First-principles data

r²SCAN-D4//ωB97X-D3(BJ) run on gas-phase dissociative ionization e⁻ + CrCp(NH2) → CrCp + NH2⁺ + 2 e⁻ (remark: not checked against measurements) finished: reaction threshold energy from thermochemistry at 0 K = 14.81 eV
LAK on r²SCAN geometries run on amorphous ternary oxide containing indium and gallium in a mole ratio of 1 to 1, Ga atom (bonded to 5 O; 3.70 Å from the defect) at an O vacancy holding two H (charge 0; as two H on metals; the missing O was bonded to 3 Ga; nearest metals Ga at 1.6 Å, Ga at 2.1 Å, Ga at 2.4 Å, In at 3.3 Å and Ga at 3.4 Å) (remark: such values missed their lab check; a learned potential made the glass; includes a lasting rearrangement of the glass) finished: C_Q (e²qQ/h) of ⁷¹Ga = -27.0 MHz
transition-state theory on r²SCAN+rVV10 with PBEsol's prefactor run on single Cu adatom at a close-packed step on vicinal Nb(110) (remark: this method missed its lab check on barriers; the program warned about an electronic state; the slab's magnetism may be an artefact) finished: rate constant k(25 °C) per path for descent of the step by hopping = 18 s⁻¹, rate constant k(100 °C) per path for descent of the step by hopping = 2800 s⁻¹, rate constant k(250 °C) per path for descent of the step by hopping = 910000 s⁻¹, rate constant k(400 °C) per path for descent of the step by hopping = 2.3e+07 s⁻¹
RPBE//rev-vdW-DF2 run on SiBr₃I* → SiBr₂I* + Br* on Si-terminated HfSi(210) (b < c < a) (remark: not checked against measurements; an adsorbate has partly split; a pose with a barely broken bond is lower) finished: reaction energy at infinite separation of the adsorbed species = -0.96 eV
dielectric-dependent range-separated hybrid r²SCAN run on carbon-for-selenium substitution paired with a neighbouring selenium vacancy within the same selenium sublayer of free-standing 1L 2H-MoSe₂ (remark: such values missed their lab check) finished: (+1/0) CTL above the VBM = 0.16 eV, (+1/0) CTL below the CBM = 2.27 eV, charge-state transition energy E(+1/0) on the absolute vacuum scale = -5.82 eV, (0/−1) CTL above the VBM = 1.40 eV, (0/−1) CTL below the CBM = 1.04 eV, charge-state transition energy E(0/-1) on the absolute vacuum scale = -4.59 eV
HSE06 band edges on the r²SCAN+rVV10 line-up run on (001)-oriented polar orthorhombic HfO₂ (space group Pca2_1) between short-circuited (110)-oriented tungsten electrodes, 8 cation planes thick, bcc W strained to fit the film, abrupt single-domain model, polarization counted from cubic fluorite, with 1/2 O removed for each outermost cation at its top interface, polarized away from the top interface (remark: this method missed its lab check) finished: electron injection barrier at the electrode from which the polarization points away = 2.28 eV, electron barrier height for polarization directed toward the interface = 2.83 eV, depth of the valence-band maximum below the electrode Fermi level (P away from the interface) = 3.88 eV, hole Schottky barrier height with polarization pointing toward the interface = 3.34 eV
ωB97M-V/SMD//B3LYP-D4 run on the aqueous cleavage of the Si-O bond of Si(OH)2F-OSi(OH)3 (a cluster model of SiO2) by F⁻, no further explicit waters, etchant at 1 mol/L, associative path (remark: this method missed its lab check; with so few waters the barrier may be far off) finished: ΔG‡ at 25 °C (maximum rise in G from the reactants or any prior minimum) = 67.9 kJ mol⁻¹, log₁₀(k_TST/s⁻¹) per bond (25 °C, [etchant] = 1 M) = 0.9
RPBE on r²SCAN+rVV10 geometries run on a shorted capacitor of tetragonal (P4mm) KNbO3 (001) between Fe(001) electrodes, 17 cation planes thick, ending in NbO2, bcc Fe strained to fit the film, abrupt single-domain model (remark: the same calculation in HSE06 missed its lab check; sensitive to the k-mesh; carriers spilled into the film in r2SCAN+rVV10, so barriers and fields reflect a pinned band edge, not the interface) finished: electron injection barrier at the electrode from which the polarization points away = 0.25 eV, electron barrier height for polarization directed toward the interface = -0.42 eV, depth of the valence-band maximum below the electrode Fermi level (P away from the interface) = 1.38 eV, hole Schottky barrier height with polarization pointing toward the interface = 2.05 eV
r2SCAN run on Mn substituting for Sc at the coincidence interface of Al₃Sc(111) with Ta-terminated WC-type TaN(0001), interfacial solute density of one atom per 0.87 nm², 1:4 surface cells in coincidence at 0°, TaN side strained by -1.6% and -1.6% (remark: this method missed its lab check; an idealized interface, with no sites tried inside the TaN; the host has moments that may be an artifact; the conductor would break within itself first) finished: solute-induced change in the work of separation per solute atom in the Rice-Wang model, solute on the TaN side after fracture (negative = embrittling) = 1.41 eV, ΔW_sep (solute on the TaN fracture surface) = 0.26 J/m^2
r2SCAN run on intermetallic Al₃Sc in Pm3̄m, Cu3Au-type structure, (110) biaxial tension, in-plane strains equal, out-of-plane direction relaxed (remark: past the first instability in r2SCAN) finished: interatomic distance of the Al-Al neighbours stretched most by the load at 14% biaxial strain = 3.291 Å, interatomic distance of the Al-Al neighbours stretched most by the load at 16% biaxial strain = 3.349 Å, interatomic distance of the Al-Al neighbours stretched most by the load at 18% biaxial strain = 3.407 Å, interatomic distance of the Al-Al neighbours stretched most by the load at 20% biaxial strain = 3.464 Å, interatomic distance of the Al-Al neighbours stretched most by the load at 22% biaxial strain = 3.522 Å, interatomic distance of the Al-Al neighbours stretched most by the load at 24% biaxial strain = 3.580 Å
HSE06 run on N_Si associated with H near the interface between SiO₂ and Si(001), model 2, depth in a-SiO₂ = 0.8 Å, relative to interface 1 (remark: one site in one model; its rebonding leaves an atom further out short of a bond; its depth differs with its charge) finished: total spin magnetic moment (q = +2) = 0.00 μ_B
ωB97M-V/C-PCM//B3LYP-D4 run on Si-Si scission by F⁻(aq) (Si model cluster: SiH(SiH₃)₂-SiH₃), with 2 extra explicit water molecules and 1 M etchant, via an associative route (remark: this method missed its lab check) finished: Gibbs free energy of the product complex relative to the separated reactants at 25 °C = -28.9 kJ mol⁻¹
rev-vdW-DF2 run on Rh(CH₂CHCH₂)₃ + O → Rh(CH₂CHCH₂)₂(CH₂CHCH) + OH reaction with all species adsorbed on Rh(100) (remark: this method missed its lab check; a bond is so stretched that an adsorbate may be little more than its pieces; the barrier may be far too high, as the path may not begin at the reactant's lowest pose) finished: ΔE‡ from the separately adsorbed reactants = 0.88 eV
one-shot HSE06 on r²SCAN+rVV10 orbitals and geometries run on freestanding (001)-oriented film of TiO₂ in the α-PbO₂ structure (Pbcn, 6 cation layers thick), 2×1 slab supercell, top and bottom each binding 5 H₂O per 50 Å² cell, (hkl) in the 4.5 × 5.5 × 4.9 Å setting (remark: not checked against measurements; these methods wrongly put other TiO2 phases below rutile) finished: formation energy from bulk rutile (P42/mnm) and free H₂O molecules at 0 K = -92.1 meV per cation, E_rel of the parent bulk (ref. bulk rutile, P42/mnm) = -8.7 meV per cation
ωB97M-V//ωB97X-D3(BJ) run on encounter complex for gas-phase conversion of SnCl₂ and SiH(CH₃)₃ into SnHCl and SiCl(CH₃)₃ by ligand exchange, multiplicity: singlet (remark: not checked against measurements) finished: relative enthalpy at 298 K (vs. separated reactants) = -35.3 kJ mol⁻¹
transition-state theory on HSE06-D3(BJ)//r²SCAN+rVV10 run on 4H-SiC(0001), with one H on each top Si atom, etch step (*C)3Si• + NF3(g) → (*C)3SiF + NF2(g) (the dangling bond taking F from NF3), 0.98 nm² cell (remark: this method missed its lab check on barriers; on the hexagonally stacked one of this polytype's two terraces; semilocal DFT tends to lower or remove radicals' barriers) finished: log₁₀ of the barrier-crossing rate (s⁻¹ per free site) from the gas phase at 25 °C and 1 Torr = 0.7, log₁₀ of the barrier-crossing rate (s⁻¹ per free site) from the gas phase at 250 °C and 1 Torr = 1.7, log₁₀ of the barrier-crossing rate (s⁻¹ per free site) from the gas phase at 600 °C and 1 Torr = 2.4, log10 of the forward rate constant (s⁻¹) at 25 °C, starting from the adsorbed reactant = 9.1